DFT-r2SCAN gives Nd5Fe2B6 (space group R-3m) a Fermi-level DOS projected onto Nd 5d orbitals (per eV per Nd atom) of 0.50, a Fermi-level DOS projected onto Fe 3d orbitals (per eV per Fe atom) of 0.78 and a Fermi-level DOS projected onto B 2p orbitals (per eV per B atom) of 0.084.

r2SCAN+rVV10 predicts that Sn$_{5}$Sb$_{4}$Se (space group I4/mmm, tetragonal) has a single-crystal elastic constant C11 of 100 GPa, a single-crystal elastic constant C12 of 60.8 GPa, a single-crystal elastic constant C13 of 21.2 GPa, a single-crystal elastic constant C33 of 134 GPa, a single-crystal elastic constant C44 of 17.9 GPa and a single-crystal elastic constant C66 of 56.3 GPa.

r2SCAN+rVV10 shifted to the HSE06 gap gives NaBiSeS (space group R3m) an ordinary refractive index at 589 nm of 3.63 and a n$_{c}$(589 nm) of 3.26.

DFT-r2SCAN gives HfPTe (space group Immm, orthorhombic) a single-crystal elastic constant C11 of 170 GPa, a single-crystal elastic constant C12 of 27.7 GPa, a single-crystal elastic constant C13 of 65.2 GPa, a single-crystal elastic constant C22 of 116 GPa, a single-crystal elastic constant C23 of 52.6 GPa and a single-crystal elastic constant C33 of 156 GPa.

r2SCAN+rVV10 predicts that Mg(HSeO$_{3}$)$_{2}$·4H$_{2}$O (space group C2/c, monoclinic) has an electric field gradient V$_{zz}$ at Mg of -0.97 ×10²¹ V/m², a η of the EFG at Mg of 0.67, a magnitude of e²qQ/h at the Mg site of 4.68 MHz, a position of the highest-frequency peak in the magnesium NQR spectrum of 1.31 MHz, an electric field gradient V$_{zz}$ at Se of -36.2 ×10²¹ V/m² and a η of the EFG at Se of 0.34.

DFT-r2SCAN gives K$_{2}$NaSbF$_{6}$ (space group P2$_{1}$/c, monoclinic) an average Bader volume of K of 19.7 Å3, an average Bader volume of Na of 8.0 Å3, an average Bader volume of Sb of 15.2 Å3 and an average Bader volume of F of 17.2 Å3.

DFT-r2SCAN gives Dy$_{2}$Fe$_{14}$Al$_{3}$ (space group R-3m, rhombohedral) a site-projected moment m(Dy), neglecting 4f moments of -0.27 μ_B and a site-projected moment m(Al), neglecting 4f moments of -0.14 μ_B.

DFT-r2SCAN predicts that Ca$_{5}$Al (space group Cmmm, orthorhombic) has a maximum ρλ over the transport axes of 38.7 ×10⁻¹⁶ Ω m².

DFT-r2SCAN gives Mg$_{3}$PdAg (space group Cmcm, orthorhombic) a single-crystal elastic constant C11 of 132 GPa, a single-crystal elastic constant C12 of 60.2 GPa, a single-crystal elastic constant C13 of 26.4 GPa, a single-crystal elastic constant C22 of 65.2 GPa, a single-crystal elastic constant C23 of 60.4 GPa and a single-crystal elastic constant C33 of 132 GPa.

DFT-r2SCAN gives NaBa$_{4}$Sb$_{3}$O$_{12}$ (space group Im-3m, cubic) a single-crystal elastic constant C11 of 224 GPa, a single-crystal elastic constant C12 of 67.3 GPa and a single-crystal elastic constant C44 of 79.0 GPa.

DFT-r2SCAN gives LaCo2Ge2 (space group I4/mmm) an electric field gradient V$_{zz}$ at La of -5.18 ×10²¹ V/m², a η of the EFG at La of 0.15, a magnitude of e²qQ/h at the La site of 25.8 MHz, a position of the highest-frequency peak in the lanthanum NQR spectrum of 5.52 MHz, an electric field gradient V$_{zz}$ at Co of -3.20 ×10²¹ V/m² and a η of the EFG at Co of 0.67.

r2SCAN+rVV10 gives C$_{6}$H$_{2}$N$_{2}$S$_{2}$ (space group P-1, triclinic) a single-crystal elastic constant C24 of -3.1 GPa, a single-crystal elastic constant C25 of 1.9 GPa, a single-crystal elastic constant C26 of 5.8 GPa, a single-crystal elastic constant C34 of -0.8 GPa, a single-crystal elastic constant C35 of 3.4 GPa and a single-crystal elastic constant C36 of -2.5 GPa.

r2SCAN+U predicts that Co$_{2}$P$_{2}$O$_{7}$ (cobalt pyrophosphate) (space group P-1, triclinic) has a ⟨μ$_{spin}$(Co)⟩ including induced moments of 3 μ_B.

DFT-r2SCAN gives YSc$_{2}$Ag$_{2}$ (space group P4/mbm, tetragonal) an intraband plasma frequency of 2.46 eV, a root mean square (RMS) electron velocity on the Fermi surface of 2.32 ×10⁵ m/s, a bulk resistivity × electron mean free path of 20.7 ×10⁻¹⁶ Ω m², a lowest Drude plasma frequency of 2.29 eV, a highest plasma frequency ω$_{p}$ in any direction of 2.78 eV and a ρλ along the most favorable axis of 18.3 ×10⁻¹⁶ Ω m².

r2SCAN+rVV10 gives K2CeAu2Se4 (space group C2/m) an average volume per atom of 26 Å³ per atom.

r2SCAN+rVV10 predicts that YTe (yttrium monotelluride) (space group P-6m2, hexagonal) has an absorptive part of the interband relative permittivity at 3 eV of 7.5 and an absorptive part of the interband relative permittivity at 5 eV of 13.

DFT-r2SCAN predicts that L12 Pt$_{3}$In (space group Pm-3m, cubic) has a L* (CIELAB colour) of 86, a CIE 1976 a* coordinate of -5, a color parameter b* of 7 and a CIELAB chroma C* of 8.

DFT-r2SCAN gives Zr$_{2}$Ru$_{5}$InSi$_{2}$ (space group P4/mbm, tetragonal) an average Bader volume of Zr of 13.5 Å3, an average Bader volume of Ru of 18.9 Å3, an average Bader volume of In of 15.8 Å3 and an average Bader volume of Si of 9.6 Å3.

r2SCAN+U+rVV10 predicts that Cs$_{2}$LiMoCl$_{6}$ (space group R-3m, rhombohedral) has an ab-plane hole mass of 7.8 m_e and a hole effective mass along the c axis of 6.2 m_e.

DFT-r2SCAN gives YbPdTl (space group P-62m) an average Bader volume of Yb of 16.8 Å3, an average Bader volume of Pd of 24.1 Å3 and an average Bader volume of Tl of 26.1 Å3.

DFT-r2SCAN gives Ba$_{3}$O$_{2}$(PO$_{4}$) (space group Cm, monoclinic) an electron effective mass along the c axis of 3.7 m_e.

r2SCAN+U+rVV10 gives ordered Cs$_{0.5}$K$_{0.5}$FeBr$_{4}$ (space group P-1, triclinic) a computed smallest direct band-gap energy E$_{g}$,dir of 2.31 eV.

DFT-r2SCAN predicts that ordered LiMg$_{0.5}$Zn$_{0.5}$As (space group P-4m2, tetragonal) has a computed smallest direct band-gap energy E$_{g}$,dir of 1.58 eV.

DFT-r2SCAN gives MgReF$_{6}$ (space group R-3, rhombohedral) a magnetic moment of 0.4 μB per atom.